Within r2SCAN with spin–orbit coupling, hole carriers in ordered PbZr₀.₅Ti₀.₅O₃ in P4mm, #99 is found to have a S at carrier concentration 1e+18 cm⁻³ and T = 600 K of 591 μV K⁻¹, a S at carrier concentration 1e+19 cm⁻³ and T = 600 K of 393 μV K⁻¹, a S at carrier concentration 1e+20 cm⁻³ and T = 600 K of 204 μV K⁻¹ and a S at carrier concentration 1e+21 cm⁻³ and T = 600 K of 70 μV K⁻¹.
Within DFT (r2SCAN), pyrochlore Pt₂In₂O₇ is found to have a ⟨ħω_LO⟩ of 39 meV.
Hole carriers in N6 W1 Zr3 in Cmc2₁, #36 was studied in r2SCAN with spin–orbit coupling, where its S at carrier concentration 1e+18 cm⁻³ and T = 300 K equals 654 μV K⁻¹, its S at carrier concentration 1e+19 cm⁻³ and T = 300 K equals 456 μV K⁻¹, its S at carrier concentration 1e+20 cm⁻³ and T = 300 K equals 262 μV K⁻¹ and its S at carrier concentration 1e+21 cm⁻³ and T = 300 K equals 87 μV K⁻¹.
Within DFT (r2SCAN), YNiP in P63/mmc is found to have a Δa/a (%) per 1% ΔV/V of 0.23 and a per cent change in c-axis length for a unit-cell volume change of 1 per cent of 0.54.